{"formula": "AlGa3In2As6", "sg": "P2", "case": "neutral indium vacancy, 24-atom cell, from the pure elements", "xc": "mBEEF", "remark": "doubtful: it includes the strain energy of another functional's geometry", "defect formation energy [eV]": 3.67}
{"formula": "SnTiS4", "sg": "P-3m1", "case": "neutral titanium-on-tin antisite defect, 36-atom cell, from the pure elements", "xc": "LDA", "remark": "doubtful: it includes the strain energy of another functional's geometry", "defect formation energy [eV]": -2.09}
{"formula": "CeNiGa6", "sg": "P4/mmm", "case": "neutral Ce vacancy, 32-atom cell, from the pure elements", "xc": "HSE", "remark": "doubtful: it includes the strain energy of another functional's geometry", "defect formation energy [eV]": 0.07}
{"formula": "Al4Ga4NP7", "sg": "Cm", "case": "neutral gallium-on-phosphorus antisite defect (site 3 of 7), 32-atom cell, from the pure elements", "xc": "r²SCAN", "remark": "doubtful", "defect formation energy [eV]": 2.67}
{"formula": "Fe3CrTa2", "sg": "R-3m", "case": "neutral chromium vacancy, 24-atom cell, from the pure elements", "xc": "HSE", "remark": "doubtful: it includes the strain energy of another functional's geometry", "defect formation energy [eV]": 1.56}
{"formula": "Rb2AsP2", "sg": "Fmmm", "case": "neutral phosphorus vacancy, 30-atom cell, from the pure elements", "xc": "MS1", "remark": "doubtful: it includes the strain energy of another functional's geometry", "defect formation energy [eV]": 1.13}
{"formula": "ZnCu8La3", "sg": "P3m1", "case": "neutral copper vacancy (next to 6 Cu, 5 La and 1 Zn), 36-atom cell, from the pure elements", "xc": "HSE", "remark": "doubtful: it includes the strain energy of another functional's geometry", "defect formation energy [eV]": 0.79}
{"formula": "MgCd3Hg4Te8", "sg": "Pmm2", "case": "neutral F interstitial, 32-atom cell, from the pure elements", "xc": "SevenNet-0+D3(BJ) (machine-learned potential)", "defect formation energy [eV]": -2.34}
{"formula": "Zn4Ba3Ge2", "sg": "C2/m", "case": "neutral germanium vacancy, 27-atom cell, from the pure elements", "xc": "GGA-PBEsol", "defect formation energy [eV]": 1.81}
{"formula": "Zr2AuAg", "sg": "P4mm", "case": "neutral C interstitial, 32-atom cell, from the pure elements", "xc": "GGA-PBEsol", "defect formation energy [eV]": 0.68}
{"formula": "MgCa5S6", "sg": "C2/m", "case": "neutral interstitial lithium atom, 36-atom cell, from the pure elements", "xc": "MS0", "remark": "doubtful: it includes the strain energy of another functional's geometry", "defect formation energy [eV]": 1.41}
{"formula": "InAu5Y4", "sg": "P4/mmm", "case": "neutral yttrium-on-gold antisite defect (next to 6 Au and 8 Y), 40-atom cell, from the pure elements", "xc": "SCAN+rVV10", "remark": "doubtful: it includes the strain energy of another functional's geometry", "defect formation energy [eV]": 2.87}
{"formula": "Al2GaInSb4", "sg": "P-42m", "case": "neutral antimony self-interstitial, 32-atom cell, from the pure elements", "xc": "r²SCAN", "remark": "doubtful: the cell, or its vacuum, may be too small for this result", "defect formation energy [eV]": 0.91}
{"formula": "Pd2IrMg6", "sg": "P-3m1", "case": "neutral magnesium vacancy (next to 1 Ir, 3 Mg and 3 Pd), 36-atom cell, from the pure elements", "xc": "HSE", "remark": "doubtful: it includes the strain energy of another functional's geometry", "defect formation energy [eV]": 0.65}
{"formula": "Cd3B2O6", "sg": "P-1", "case": "neutral Cd vacancy (site 3 of 3), 44-atom cell, from the pure elements", "xc": "AM05", "remark": "doubtful: it includes the strain energy of another functional's geometry", "defect formation energy [eV]": 4.92}
{"formula": "NiIrY2", "sg": "Fm-3m", "case": "neutral iridium vacancy, 32-atom cell, from the pure elements", "xc": "GGA-PBEsol", "defect formation energy [eV]": 1.72}
{"formula": "HfZrAl4", "sg": "F-43m", "case": "neutral Hf vacancy, 24-atom cell, from the pure elements", "xc": "MS-B86bl", "defect formation energy [eV]": 2.77}
{"formula": "GaCu2CaGe", "sg": "Imm2", "case": "neutral germanium vacancy, 25-atom cell, from the pure elements", "xc": "GGA-PBEsol", "defect formation energy [eV]": 1.60}
{"formula": "Hg2Zn3Se5", "sg": "Cm", "case": "neutral Zn-on-Hg antisite (site 2 of 2), 30-atom cell, from the pure elements", "xc": "r²SCAN", "defect formation energy [eV]": -1.33}
{"formula": "GaNi2Pt", "sg": "I-4m2", "case": "neutral nickel vacancy (site 1 of 2), 32-atom cell, from the pure elements", "xc": "HSE", "remark": "doubtful: it includes the strain energy of another functional's geometry", "defect formation energy [eV]": 0.92}
{"formula": "Sb2S2Se", "sg": "C2/m", "case": "neutral Sb vacancy (3-fold site), 30-atom cell, from the pure elements", "xc": "HSE06+D3(BJ)", "remark": "doubtful: it includes the strain energy of another functional's geometry", "defect formation energy [eV]": 2.75}
{"formula": "MoSi2C3", "sg": "P6_3mc", "case": "neutral carbon vacancy (next to 3 Mo and 1 Si), 48-atom cell, from the pure elements", "xc": "PET-MAD-S 1.6 (machine-learned potential)", "defect formation energy [eV]": 0.70}
{"formula": "Sn4AlAg3Ca2", "sg": "P-4m2", "case": "neutral silver self-interstitial, 30-atom cell, from the pure elements", "xc": "r²SCAN", "defect formation energy [eV]": 1.41}
{"formula": "HgCd2S2Se", "sg": "I-4m2", "case": "neutral selenium-on-sulfur antisite defect, 30-atom cell, from the pure elements", "xc": "HSE", "remark": "doubtful: it includes the strain energy of another functional's geometry", "defect formation energy [eV]": -0.08}